Simulation summary

Formula & Symmetry & System & Method & Remark & Result \\
\hline
InGaS2Se & Cmc21 & sheet, 1 layer & HSE06+D3 & - & ionization energy 7.24 eV \\
chalcopyrite AgAlS2 & I-42d & Rh substituting for Al, 1 in 8 & HSE & - & substitution energy 3.96 eV \\
CsClF6 & R-3m & (11-20) surface, 5.7 Å film & r²SCAN & - & surface energy 0.11 J/m2 \\
TaCrGe & P-62m & (10-10) slab, 17.4 Å thick & GGA-PBEsol & - & work function 4.55 eV \\
YFe₆Si₆ & P6/mmm & Ga on the Si site (site 2 of 3), 1/18 substitution & PBEsol+DMFT & - & largest lasting moment of a d shell in the paramagnet 1.009 μB; largest instantaneous moment of a d shell 1.942 μB \\
ScTiGe4 & Amm2 & - & HSE & - & density of states within about 0.2 eV of the Fermi level 0.271 states/eV per atom \\
SrPt₂ZnGe & I-4m2 & (100) slab, 4.3 Å thick & HSE & doubtful & work function 3.43 eV \\
Y₈GeSe₃S₃ & R-3m & neutral interstitial S, 30-atom supercell, referenced to the pure elements & r²SCAN & - & formation energy -4.67 eV \\
HfZr₄N & P-1 & - & GGA-PBEsol & doubtful: it relaxed to a cell whose proportions differ from the given one's by over 8% & lowest optical phonon at the zone centre (negative if imaginary) 73.59 cm⁻¹ \\
YFBr₂ & Immm & - & HSEsol & - & computed smallest direct gap 4.994 eV \\
SrPd₂Ge₂ & I4/mmm & - & r²SCAN+rVV10 & - & density of states within about 0.2 eV of the Fermi level 0.522 states/eV per atom \\
Sc₃RhNi₂Si₃ & Amm2 & - & PET-OMat-S (machine-learned potential) & - & bulk modulus 136 GPa \\
V₄AuC₃ & P6₃/mmc & Ni on the Au site, 25% Ni doping & HSE & - & density of states within about 0.4 eV of the Fermi level 0.393 states/eV per atom \\
Sb3AsS6 & P21/m & Bi substituting for S (site 3 of 6), 1 in 24 & r²SCAN+D3(BJ) & - & substitution energy 1.48 eV \\
TiAgAl2 & I-4m2 & (100) surface, 3.9 Å film & GGA-PBEsol & - & computed band gap 0.00 eV \\
Al₄CO₄ & Cmc2₁ & Pt on the Al site (site 1 of 3), 1/24 substitution & r²SCAN & - & net spin moment of the cell 1 μB; largest spin moment on one atom 0.367 μB \\
L12 TiCo₃ & Pm-3m & Zr on the Ti site, 1/8 substitution & r²SCAN & doubtful & lattice constant a 3.607 Å; mean distance from the doped site to its 12 nearest neighbours 2.617 Å; change in volume per atom 1.547 % \\
Bi2SSe2 & Pnma & (010) surface, 6.1 Å film & GGA-PBEsol & - & surface energy 0.46 J/m2 \\
Rh₂Pt₇ & P-31m & Ni on the Pt site (next to 6 Pt and 6 Rh), 1/21 substitution & AM05 & - & spin polarisation near the Fermi level -2.94 %; largest spin moment on one atom 0.688 μB \\
AlGa₅N₅P & P1 & - & HSE & - & median energy of the optical transitions 8.107 eV; energy of mixing from Al6N5P and Ga6N5P in the R3 structure 3.422 meV/atom \\
BaPd5 & P6/mmm & K substituting for Ba, 1 in 6 & GGA-PBEsol & doubtful: two programs disagree under PBEsol & substitution energy 2.53 eV \\
AcOBr & P4/nmm & (101) slab, 11.1 Å thick & DFT-LDA & - & ionization energy 4.59 eV \\
Zr2InAl & P4/mmm & Si substituting for Al, 1 in 8 & r²SCAN+SOC & - & density of states within about 0.4 eV of the Fermi level 0.608 states/eV per atom \\
ordered Pt₂Al₁.₅In₁.₅ & Cm & - & r²SCAN & - & density of states within about 0.4 eV of the Fermi level 0.188 states/eV per atom; energy of mixing from Pt2In3 and Pt2Al3 in the P-3m1 structure 39.46 meV/atom \\
Ba3Ca & P4/mmm & neutral Ba vacancy (next to 12 Ba and 2 Ca), 32-atom cell, Ca-rich & PET-OMAD-S (machine-learned potential) & - & formation energy 0.71 eV \\
Cs₂WBr₆ & Fm-3m & - & AM05 & - & density of states within about 0.2 eV of the Fermi level 1.324 states/eV per atom \\
IrCuB & Fdd2 & neutral Cu vacancy defect, 24-atom supercell, referenced to the pure elements & HSE & doubtful: it includes the strain energy of another functional's geometry & formation energy 0.88 eV \\
SrScCuSeTe2 & Cmcm & (110) surface, 11.9 Å film & HSE & - & electron affinity 3.60 eV \\
ordered In₀.₂Al₀.₈As₀.₆Sb₀.₄ & Imm2 & - & HSE & - & computed smallest direct gap 1.607 eV \\
Pd3AgCu2 & P-3m1 & (10-10) surface, 7.1 Å film & DFT-LDA & doubtful: it includes the strain energy of another functional's geometry & surface energy 2.13 J/m2 \\
B11 TiAu & P4/nmm & - & GGA-PBEsol & - & formation energy -0.48 eV/atom \\
Ga2Al3N5 & Imm2 & Ge substituting for Ga, 1 in 10 & SevenNet-l3i5 (machine-learned potential) & - & substitution energy 0.95 eV \\